Simulation summary

r2SCAN with independent particles and HSE06's gap predicts that ZnGa4Se5 [P-3m1] has a variation of the optical absorption onset with polarisation of 1.40 eV, a high-frequency dielectric constant ε∞ in the independent-particle approximation of 7.22, a photovoltaic efficiency limit for an absorber thickness of 500 nm of 22.7 % and an absorption coefficient at 589 nm of 1.35 per μm.

r2SCAN with independent particles and HSE06's gap gives BaSr6PbBe4Ti7O26 [Cm] (gap: HSE06, wavelength: 589, thickness: 500) a variation of the optical absorption onset with polarisation of 0.03 eV, an absorption coefficient at 589 nm of 0.00 per μm, a photovoltaic efficiency limit for an absorber thickness of 500 nm of 0.2 %, a high-frequency dielectric constant ε∞ in the independent-particle approximation of 4.71 and an Abbe's number of 20.1.

r2SCAN with independent particles and HSE06's gap predicts that NaScTi2O6 [R-3] (gap: HSE06, wavelength: 589, thickness: 500) has a variation of the optical absorption onset with polarisation of 0.08 eV, an absorption coefficient at 589 nm of 0.00 per μm, a photovoltaic efficiency limit for an absorber thickness of 500 nm of 0.0 %, a high-frequency dielectric constant ε∞ in the independent-particle approximation of 3.73 and an Abbe's number of 29.4.

r2SCAN with independent particles and HSE06's gap predicts that SiP4Se2 [P-1] has a variation of the optical absorption onset with polarisation of 1.35 eV, a high-frequency dielectric constant ε∞ in the independent-particle approximation of 7.77, a photovoltaic efficiency limit for an absorber thickness of 500 nm of 32.0 % and an absorption coefficient at 589 nm of 3.88 per μm.

r2SCAN with independent particles and HSE06's gap gives LaTcO5 [Cc] a variation of the optical absorption onset with polarisation of 0.98 eV, a high-frequency dielectric constant ε∞ in the independent-particle approximation of 5.42, a photovoltaic efficiency limit for an absorber thickness of 500 nm of 6.9 % and an absorption coefficient at 589 nm of 0.00 per μm.

r2SCAN+rVV10 with independent particles and HSE06's gap gives In8Te12S3 [C2/c] a variation of the optical absorption onset with polarisation of 0.22 eV, a high-frequency dielectric constant ε∞ in the independent-particle approximation of 11.09, a photovoltaic efficiency limit for an absorber thickness of 500 nm of 29.7 % and an absorption coefficient at 589 nm of 40.99 per μm.

r2SCAN with independent particles and r2SCANh's gap predicts that ordered Mg0.5Zn0.5In2GeN4 [Pm] (gap: own, wavelength: 589, thickness: 500) has a variation of the optical absorption onset with polarisation of 0.08 eV, an absorption coefficient at 589 nm of 4.39 per μm, a photovoltaic efficiency limit for an absorber thickness of 500 nm of 24.5 % and a high-frequency dielectric constant ε∞ in the independent-particle approximation of 5.64.

r2SCAN+rVV10 with independent particles and HSE06's gap gives Mg2Zn5Al2O14H14Br4Cl2F4 [P-1] a variation of the optical absorption onset with polarisation of 3.66 eV, a high-frequency dielectric constant ε∞ in the independent-particle approximation of 3.30 and a photovoltaic efficiency limit for an absorber thickness of 500 nm of 3.1 %.

r2SCAN+U with independent particles and r2SCAN+U's gap gives CuScO3 [Pnma] a variation of the optical absorption onset with polarisation of 0.00 eV, a high-frequency dielectric constant ε∞ in the independent-particle approximation of 10.40, an absorption coefficient at 589 nm of 43.44 per μm and a photovoltaic efficiency limit for an absorber thickness of 50 nm of 29.5 %.

r2SCAN+U with independent particles and r2SCAN+U's gap gives MgTi2O4 [P41] (gap: own, wavelength: 589, thickness: 30) a variation of the optical absorption onset with polarisation of 0.06 eV, an absorption coefficient at 589 nm of 22.16 per μm, a photovoltaic efficiency limit for an absorber thickness of 30 nm of 12.8 % and a high-frequency dielectric constant ε∞ in the independent-particle approximation of 5.29.

r2SCAN with independent particles and HSE06's gap predicts that CuAlGeSiAs4 [I-4] (gap: HSE06, wavelength: 193, thickness: 500) has a variation of the optical absorption onset with polarisation of 0.08 eV, an absorption coefficient at 193 nm of 173.47 per μm, a photovoltaic efficiency limit for an absorber thickness of 500 nm of 23.4 % and a high-frequency dielectric constant ε∞ in the independent-particle approximation of 12.07.

r2SCAN with independent particles and PBE0's gap gives Sr2Br3F13 [P-1] (gap: own, wavelength: 589, thickness: 500) a variation of the optical absorption onset with polarisation of 0.41 eV, an absorption coefficient at 589 nm of 0.00 per μm, a photovoltaic efficiency limit for an absorber thickness of 500 nm of 0.0 %, a high-frequency dielectric constant ε∞ in the independent-particle approximation of 2.23 and an Abbe's number of 46.8.